When zinc blende AlN co-doped with 25% Be and 25% Hf on the cation sites (fully relaxed, single Al$_{24}$Be$_{12}$Hf$_{12}$N$_{48}$ SQS) is calculated with HSE06 on r²SCAN+rVV10 geometries (remark: not checked against measurements), the highest filled level relative to the wurtzite phase's (aligned at the anions) is -0.27 eV and the lowest empty level relative to the wurtzite phase's (aligned at the anions) is -0.79 eV. We ran rev-vdW-DF2 on adsorbed RhCl2 on Rh(211) with preadsorbed P at 3.7 atoms/nm² (supercell area of 1.07 nm²) and found that its net Bader charge on the adsorbate is -0.53 e, its work function change on adsorption is 0.04 eV and its highest harmonic wavenumber of the adsorbate is 240 cm-1. When randomly distributed substitutional Sn on Si sites in nickel silicide (NiSi) (Pnma, No. 62) (3.1 defects per 100 lattice sites, i.e. 6% of the Si sublattice) is calculated with r²SCAN on PBEsol geometries, the density of states at the Fermi level is 0.26 states/(eV atom). We ran r²SCAN on vacancy-mediated Au diffusion in tantalum boride (TaB$_2$) (P6/mmm, No. 191) (replacing tantalum, with a tantalum-site vacancy as its partner) (remark: not checked against measurements; the ideal crystal is unstable in this method; activation energies built on it missed their lab check) and found that its migration barrier (within the (001) plane) is 5.69 eV, its upper bound on the migration barrier (in all three dimensions) is 7.95 eV and its top of the highest hop in which the guest moves (above the lowest guest-vacancy pair) is 5.69 eV. We ran HSE06 on r²SCAN+rVV10 geometries on zinc blende AlN co-doped with 16.7% Be and 16.7% Zr on the cation sites (fully relaxed, single Al$_{32}$Be$_8$Zr$_8$N$_{48}$ SQS) (remark: not checked against measurements) and found that its highest filled level relative to the wurtzite phase's (aligned at the anions) is -0.46 eV and its lowest empty level relative to the wurtzite phase's (aligned at the anions) is -0.39 eV. When the Cl_O defect in a-In-Ga-O (In/Ga = 1/2) (averaged over sites) is calculated with DD-PBE0 (remark: a learned potential made the glass; not checked against measurements), the Fermi level, counted upwards from the conduction band minimum, at which the ion takes two electrons and parts into a neutral O vacancy and a distant ion (charge +1) is 0.06 eV. When an O vacancy (charge 0; 1.1 Å into the amorphous HfO2 from the interface; nearest its centre are Hf at 1.9 Å, Hf at 2.1 Å and Hf at 2.2 Å) in a stack of a-HfO$_2$-coated a-InGa$_3$Zn$_2$O$_8$ is calculated with PBEsol on HSE06 geometries (remark: atoms' shifts narrowly missed their lab check; one small model of the interface), the initial-state O 1s binding-energy shift caused by the defect (one atom 3.0 Å from the defect's centre) is 0.16 eV, the initial-state O 1s binding-energy shift caused by the defect (one atom 3.1 Å from the defect's centre) is 0.18 eV, the initial-state O 1s binding-energy shift caused by the defect (mean over 2 atoms 3.5 Å from the defect's centre, the lower in value of 2 sorts there) is 0.11 eV, the initial-state O 1s binding-energy shift caused by the defect (mean over 2 atoms 3.5 Å from the defect's centre, the higher in value of 2 sorts there) is 0.15 eV, the initial-state O 1s binding-energy shift caused by the defect (one atom 3.6 Å from the defect's centre) is 0.07 eV and the initial-state Zn 2p binding-energy shift caused by the defect (one atom 3.7 Å from the defect's centre) is 0.10 eV. We ran r²SCAN on Ag on Si's site at the 30° Shockley partial in Si (Fd-3m) (Burgers vector 1/6⟨112⟩, line along ⟨110⟩, glide plane (111), core structure: glide set, with its core atoms paired along the line, one defect per 15.4 Å of line) (remark: this method missed its lab check) and found that its binding energy to the dislocation (positive if they attract, Fermi level 0.14 eV above the valence band) is 1.28 eV and its binding energy to the dislocation (positive if they attract, Fermi level 0.73 eV above the valence band) is 1.51 eV.